Simulation summary

gaseous Al(MeCp), name: (methylcyclopentadienyl)aluminium / G0W0@ωB97X-D3(BJ)//ωB97X-D3(BJ) (remark: not checked against measurements) / binding energy of occupied level 2, counted from the highest, with levels of like energy grouped: 9.0 eV / binding energy of occupied level 3, counted from the highest, with levels of like energy grouped: 9.2 eV / binding energy of occupied level 4, counted from the highest, with levels of like energy grouped: 12.7 eV / binding energy of occupied level 5, counted from the highest, with levels of like energy grouped: 13.1 eV / binding energy of occupied level 6, counted from the highest, with levels of like energy grouped: 13.8 eV / binding energy of occupied level 7, counted from the highest, with levels of like energy grouped: 14.0 eV
gaseous Al(OEt), name: ethoxoaluminium / G0W0@ωB97X-D3(BJ)//ωB97X-D3(BJ) (remark: not checked against measurements) / binding energy of occupied level 2, counted from the highest, with levels of like energy grouped: 10.8 eV / binding energy of occupied level 3, counted from the highest, with levels of like energy grouped: 13.5 eV / binding energy of occupied level 4, counted from the highest, with levels of like energy grouped: 13.8 eV / binding energy of occupied level 5, counted from the highest, with levels of like energy grouped: 14.7 eV / binding energy of occupied level 6, counted from the highest, with levels of like energy grouped: 16.2 eV / binding energy of occupied level 7, counted from the highest, with levels of like energy grouped: 16.6 eV
gaseous TeCl(NiPr2), name: chloro(diisopropylamido)tellurium / G0W0@ωB97X-D3(BJ)//ωB97X-D3(BJ) (remark: not checked against measurements) / binding energy of occupied level 2, counted from the highest, with levels of like energy grouped: 8.9 eV / binding energy of occupied level 3, counted from the highest, with levels of like energy grouped: 10.7 eV / binding energy of occupied level 4, counted from the highest, with levels of like energy grouped: 11.4 eV / binding energy of occupied level 5, counted from the highest, with levels of like energy grouped: 11.8 eV / binding energy of occupied level 6, counted from the highest, with levels of like energy grouped: 12.1 eV / binding energy of occupied level 7, counted from the highest, with levels of like energy grouped: 12.3 eV
gaseous SnMe3(iPr), name: isopropyltrimethyltin / G0W0@ωB97X-D3(BJ)//ωB97X-D3(BJ) (remark: not checked against measurements) / binding energy of occupied level 2, counted from the highest, with levels of like energy grouped: 10.0 eV / binding energy of occupied level 3, counted from the highest, with levels of like energy grouped: 12.1 eV / binding energy of occupied level 4, counted from the highest, with levels of like energy grouped: 12.1 eV / binding energy of occupied level 5, counted from the highest, with levels of like energy grouped: 13.7 eV / binding energy of occupied level 6, counted from the highest, with levels of like energy grouped: 14.0 eV / binding energy of occupied level 7, counted from the highest, with levels of like energy grouped: 14.3 eV
gaseous TeS2, name: tellurium disulfide / G0W0@ωB97X-D3(BJ)//ωB97X-D3(BJ) (remark: not checked against measurements) / binding energy of occupied level 2, counted from the highest, with levels of like energy grouped: 11.8 eV / binding energy of occupied level 3, counted from the highest, with levels of like energy grouped: 12.2 eV / binding energy of occupied level 4, counted from the highest, with levels of like energy grouped: 12.8 eV / binding energy of occupied level 5, counted from the highest, with levels of like energy grouped: 17.8 eV / binding energy of occupied level 6, counted from the highest, with levels of like energy grouped: 21.3 eV / binding energy of occupied level 7, counted from the highest, with levels of like energy grouped: 23.8 eV
gaseous SnF3I, name: trifluoroiodotin / G0W0@ωB97X-D3(BJ)//ωB97X-D3(BJ) (remark: not checked against measurements) / binding energy of occupied level 2, counted from the highest, with levels of like energy grouped: 13.4 eV / binding energy of occupied level 3, counted from the highest, with levels of like energy grouped: 15.0 eV / binding energy of occupied level 4, counted from the highest, with levels of like energy grouped: 15.3 eV / binding energy of occupied level 5, counted from the highest, with levels of like energy grouped: 15.8 eV / binding energy of occupied level 6, counted from the highest, with levels of like energy grouped: 16.3 eV / binding energy of occupied level 7, counted from the highest, with levels of like energy grouped: 18.7 eV
gaseous SnHEt3, name: triethylhydridotin / G0W0@ωB97X-D3(BJ)//ωB97X-D3(BJ) (remark: not checked against measurements) / binding energy of occupied level 2, counted from the highest, with levels of like energy grouped: 10.4 eV / binding energy of occupied level 3, counted from the highest, with levels of like energy grouped: 12.5 eV / binding energy of occupied level 4, counted from the highest, with levels of like energy grouped: 12.9 eV / binding energy of occupied level 5, counted from the highest, with levels of like energy grouped: 13.7 eV / binding energy of occupied level 6, counted from the highest, with levels of like energy grouped: 14.5 eV / binding energy of occupied level 7, counted from the highest, with levels of like energy grouped: 15.1 eV
gaseous SbMe2(SMe), name: (methanethiolato)dimethylantimony / G0W0@ωB97X-D3(BJ)//ωB97X-D3(BJ) (remark: not checked against measurements) / binding energy of occupied level 2, counted from the highest, with levels of like energy grouped: 8.9 eV / binding energy of occupied level 3, counted from the highest, with levels of like energy grouped: 10.5 eV / binding energy of occupied level 4, counted from the highest, with levels of like energy grouped: 10.9 eV / binding energy of occupied level 5, counted from the highest, with levels of like energy grouped: 12.3 eV / binding energy of occupied level 6, counted from the highest, with levels of like energy grouped: 14.0 eV / binding energy of occupied level 7, counted from the highest, with levels of like energy grouped: 14.5 eV
gaseous AlFBr2, name: dibromofluoroaluminium / G0W0@ωB97X-D3(BJ)//ωB97X-D3(BJ) (remark: not checked against measurements) / binding energy of occupied level 2, counted from the highest, with levels of like energy grouped: 11.6 eV / binding energy of occupied level 3, counted from the highest, with levels of like energy grouped: 12.0 eV / binding energy of occupied level 4, counted from the highest, with levels of like energy grouped: 12.9 eV / binding energy of occupied level 5, counted from the highest, with levels of like energy grouped: 14.4 eV / binding energy of occupied level 6, counted from the highest, with levels of like energy grouped: 15.7 eV / binding energy of occupied level 7, counted from the highest, with levels of like energy grouped: 17.2 eV
gaseous ZnMe(OSiH3), name: methyl(siloxo)zinc / G0W0@ωB97X-D3(BJ)//ωB97X-D3(BJ) (remark: not checked against measurements) / binding energy of occupied level 2, counted from the highest, with levels of like energy grouped: 11.3 eV / binding energy of occupied level 3, counted from the highest, with levels of like energy grouped: 13.0 eV / binding energy of occupied level 4, counted from the highest, with levels of like energy grouped: 13.8 eV / binding energy of occupied level 5, counted from the highest, with levels of like energy grouped: 14.2 eV / binding energy of occupied level 6, counted from the highest, with levels of like energy grouped: 16.7 eV / binding energy of occupied level 7, counted from the highest, with levels of like energy grouped: 17.5 eV
gaseous SnF4(py), name: tetrafluoro(pyridine)tin / G0W0@ωB97X-D3(BJ)//ωB97X-D3(BJ) (remark: not checked against measurements) / binding energy of occupied level 2, counted from the highest, with levels of like energy grouped: 12.0 eV / binding energy of occupied level 3, counted from the highest, with levels of like energy grouped: 12.6 eV / binding energy of occupied level 4, counted from the highest, with levels of like energy grouped: 13.7 eV / binding energy of occupied level 5, counted from the highest, with levels of like energy grouped: 14.0 eV / binding energy of occupied level 6, counted from the highest, with levels of like energy grouped: 14.3 eV / binding energy of occupied level 7, counted from the highest, with levels of like energy grouped: 14.4 eV
gaseous Te(OH)(OEt), name: ethoxo(hydroxo)tellurium / G0W0@ωB97X-D3(BJ)//ωB97X-D3(BJ) (remark: not checked against measurements) / binding energy of occupied level 2, counted from the highest, with levels of like energy grouped: 10.7 eV / binding energy of occupied level 3, counted from the highest, with levels of like energy grouped: 11.1 eV / binding energy of occupied level 4, counted from the highest, with levels of like energy grouped: 12.4 eV / binding energy of occupied level 5, counted from the highest, with levels of like energy grouped: 12.9 eV / binding energy of occupied level 6, counted from the highest, with levels of like energy grouped: 13.4 eV / binding energy of occupied level 7, counted from the highest, with levels of like energy grouped: 13.7 eV